| formula | space group | system | theory | bulk modulus [GPa] |
|---|---|---|---|---|
| AgIn₄I₅ | R3̄m, #166 | - | DFT-r2SCAN | 19 |
| MgYNO | Pca21 | on the lattice of MgLaNO | DFT-r2SCAN | 52 |
| MnIrCoPb | F4̄3m, #216 | - | DFT-HSE06 | 136 |
| HfCoGa₂ | Cmcm, #63 | - | DFT-r2SCAN | 157 |